| formula | symmetry | case | method | remark | result |
|---|---|---|---|---|---|
| triclinic BeFe₈Ga₇Te₈O₄₈ | P1 | - | HSE06 | the magnetic order is undecided | largest atomic moment 4.12 μB; magnetisation 0.02 T |
| cubic Zn₈Se₇S | F4̄3m | - | r²SCAN | - | bulk modulus 67 GPa |
| orthorhombic Mn₅Al | Cmmm | - | r²SCAN | - | mean energy of a set of vacancies 1.68 eV |
| hexagonal Mg₃In(202̄1) surface | P6₃/mmc | - | r2SCAN+rVV10 | - | work function 3.85 eV |
| monoclinic ZrSnO₄ | P2/c | - | derived from HSE06, and from the study of doping limits (r2SCAN, against HSE06's band edges) | - | span between the two doping limits 3.48 eV |
| tetragonal Rb₂CdSnTe₄ | I4̄2m | - | HSE06+D3 | - | theoretical band gap 1.48 eV |
| Li2ZrWO6 | R3 | - | r²SCAN | - | density 5.96 g/cm³; energy above competing phases 48 meV/atom; cohesive energy 6.16 eV/atom |
| tetragonal Ti₄TaN₄(001) surface | I4/m | - | BEEF-vdW, on RPBE's structures | - | adsorption energy of O by BEEF-vdW -2.19 eV |
| Cu3Au-type PdCu₃(111) surface | - | - | PET-MAD, on structures that it relaxed and DFT didn't | on (111), next to Pd | barrier to splitting gaseous H2 by a learned potential, which relaxed the structures 0.00 eV; barrier to splitting adsorbed H2 by a learned potential, which relaxed the structures 0.20 eV; transition-state energy for splitting H2 by a learned potential, which relaxed the structures 0.00 eV |
| hexagonal AlHf₄N₃ | P6₃/mmc | neutral Al vacancy (VAl) | r²SCAN | - | change of the net moment by a vacancy 0.00 μB |
| triclinic Li₅Cu₂Ni₃O₁₀ | P1̄ | - | r²SCAN | - | density 4.91 g/cm³; energy above competing phases 39 meV/atom; cohesive energy 4.33 eV/atom |
| monoclinic Bi₃AuO₆ | P2/m | - | r²SCAN | - | magnetic moment 0.00 μB per atom |
| tetragonal NaCuTe₂ | P4/nmm | - | r2SCAN+rVV10 | - | magnetic moment 0.00 μB per atom |
| cubic Mg₃₂C₁₅P | Im3̄m | - | r2SCANh | - | density 2.52 g/cm³; energy above competing phases 182 meV/atom |
| monoclinic Sc₅HfN₅ | C2/m | - | r2SCAN+rVV10 | - | elongation of the equilibrium shape 1.03; flatness of the equilibrium shape 1.03; share of the equilibrium shape on its main form of face 34 %; mean surface energy of the equilibrium shape 1.665 J/m²; formation energy of a 5 nm particle -1.851 eV per atom; sphericity of the equilibrium shape 0.81 |
| orthorhombic RbPbBr₃ | Pnma | - | DD-r2SCANH with spin-orbit coupling | - | excess of the least direct gap over the band gap by DD-r2SCANH 0.13 eV |